compound & symmetry & case & method & remark & result \\
\hline
argutite (germanium oxide) & - & (210) facet, O-terminated, with O, Ge and O beneath and, on the other side, O-terminated, with Ge beneath & r2SCAN meta-GGA & - & mean surface excess energy per unit area 1.36 J/m2; energy of occupied surface states above the valence band maximum 0.60 eV; E$_{CBM}$ − E$_{SS}$ (lowest unoccupied surface state) 0.11 eV; mean tensile surface stress averaged over in-plane directions 2.4 N/m \\
CaAl2Si2-type BaMg$_2$As$_2$ & - & O substituting for As (O$_\text{As}$), at the chemical potential limit most favorable to the defect & r2SCAN+rVV10 with HSE06 band edges & - & formation energy with the Fermi level at midgap 1.88 eV \\
Tb$_2$Ti$_2$O$_5$S$_2$ & I4/mmm & self-localized electron & r2SCAN meta-GGA & no self-trapped carrier was found & self-trapping energy E$_{ST}$ 0.00 eV \\
antiferroelectric lead zirconium oxide & - & interstitial H (H$_\text{i}$), at the chemical potential limit most favorable to the defect & r2SCAN with HSE06 band edges & further charges may be stable & formation energy with the Fermi level at midgap 0.76 eV \\
Ti$_3$Sn$_7$O$_{20}$ & Cmmm & Ti monovacancy (V$_\text{Ti}$), Wyck. 2a, frac. coords. 0 0 0 & HSE06 hybrid DFT & further charges may be stable & charge-state transition level (3-/-) referenced to the VBM 1.78 eV; charge-state transition level (3-/-) under the CBM 1.93 eV; charge-state transition level (4-/3-) referenced to the VBM 1.85 eV; charge-state transition level (4-/3-) under the CBM 1.86 eV \\
ZrC$_{0.5}$N$_{0.5}$ & Fm-3m & disordered solid solution & r2SCAN meta-GGA & - & E$_{form}$ -1.52 eV/atom \\
YbZnIn & P6$_3$/mmc & (0001) facet, Yb-terminated, with ZnIn beneath & r2SCAN meta-GGA & - & work function Φ 2.67 eV \\
TiVN2 & P4/mmm & (110) surface, ending in TiVN2 over TiVN2 & r2SCAN meta-GGA & - & change in distance of the outermost V atoms from the slab midplane on relaxation -0.15 angstrom; change in distance of the outermost N atoms from the slab midplane on relaxation 0.04 angstrom; change in distance of the outermost Ti atoms from the slab midplane on relaxation -0.10 angstrom \\
brookite (titania) & - & Ti monovacancy (V$_\text{Ti}$) & r2SCAN with HSE06 band edges & - & zero-phonon line energy E$_{ZPL}$ for capture of an electron by the defect with charge +1 2.41 eV; lattice relaxation energy for electron capture by the +1 charge state 1.58 eV; mean phonon energy E$_{ph}$ for capture of an electron by the +1 charge state 69 meV; classical electron capture barrier ΔE$_b$ (initial charge +1) 0.11 eV \\
Ba$_2$MgC$_6$O$_6$N$_6$ & R-3 & O monovacancy (V$_\text{O}$) & r2SCAN with HSE06 band edges & further charges may be stable & no. of unpaired e⁻ (charge +2) 0.00; no. of unpaired e⁻ (charge +1) 1; no. of unpaired e⁻ (charge 0) 0.00; no. of unpaired e⁻ (charge -1) 1 \\
CaAu$_2$O$_4$ & I4$_1$/a & C substituting for O (C$_\text{O}$) & r2SCAN with HSE06 band edges & - & acceptor ionization energy (-/0) 2.62 eV; charge-state transition level (-/0) under the CBM 0.73 eV; charge-state transition level (2-/-) referenced to the VBM 3.12 eV; charge-state transition level (2-/-) under the CBM 0.23 eV \\
RbNa$_2$BO$_3$ & Pmmn & Be substituting for B (Be$_\text{B}$) & HSE06 hybrid DFT & further charges may be stable & acceptor ionization energy (-/0) 1.34 eV; charge-state transition level (-/0) under the CBM 3.51 eV \\